Simulation summary

Task: estimate the DFT (r2SCAN) result for Au4AgLa2Ge3 in P-4m2.
Answer: resistivity times mean free path along worst axis 24.5 ×10⁻¹⁶ Ω m²

Task: estimate the r²SCAN+rVV10 result for Sn6Te3SeS2 in C2/m.
Answer: bulk over shear modulus 1.75, longitudinal sound speed 3.84 km/s, transverse sound speed 2.19 km/s, mean sound speed 2.43 km/s, Debye temperature 238 K and minimum lattice thermal conductivity 0.49 W/(m K)

Task: estimate the DFT (r2SCAN) result for La4Ag3In in R-3m.
Answer: interband ε2 (0.5 eV) 75, interband ε2 (0.75 eV) 37, interband ε2 (1 eV) 28, interband ε2 (1.25 eV) 24, interband ε2 (1.5 eV) 19 and interband ε2 (2 eV) 15

Task: estimate the DFT (r2SCAN) result for Sr6Ir2In in Immm.
Answer: electrons outside the atoms per formula unit 0.64

Q: What does r²SCAN+U+rVV10 give for Ti2TlCl6 in C2/m?
A: The magnetisation is 0.14 T.

Task: estimate the DFT (r2SCAN) result for GaNi2Lu6 in Immm.
Answer: volume 22.4 Å³/atom

Q: What does DFT (r2SCAN) give for TiFeCuAl in F-43m?
A: The formation energy is -0.29 eV/atom.

Q: What does DFT (r2SCAN) give for In2Zn15Sr2 in R-3m?
A: The volume is 17.4 Å³/atom.

Q: What does DFT (r2SCAN) give for Au2SnP2 in Cmcm?
A: The mean interband ε2 from 800 to 2500 nm is 30.

Task: estimate the DFT (r2SCAN) result for AlRh3Hf2 in P-3m1.
Answer: states at the Fermi level 0.53 per eV per atom

Task: estimate the DFT (r2SCAN) result for Y3UN4 in I4/mmm.
Answer: magnetic moment 0.23 μB/atom

Task: estimate the DFT (r2SCAN) result for Au2Sr3 in P4/mbm.
Answer: shear modulus 13.6 GPa, Young's modulus 36.0 GPa, Poisson ratio 0.33, density 6.76 g/cm³, hydrostatic bulk modulus 34.5 GPa and universal anisotropy index 0.24

Q: What does DFT (r2SCAN) give for W13Ta3 in Amm2?
A: The mean Bader basin volume (Ta) is 14.3 Å³ and the mean Bader basin volume (W) is 16.6 Å³.

Task: estimate the DFT (r2SCAN) result for Co5Mn in Cmmm.
Answer: colour CIELAB (L*) 81, colour CIELAB (a*) 2, colour CIELAB (b*) 2 and colour CIELAB (C*) 3

Task: estimate the DFT (r2SCAN) result for the 237Np Mössbauer spectrum of NpIn2TlI6 in R3.
Answer: isomer shift against NpAl2 (Np) 28 mm/s

Task: estimate the DFT (r2SCAN) result for Cu3Pd4La2 in Cmce.
Answer: calculated band gap 0.00 eV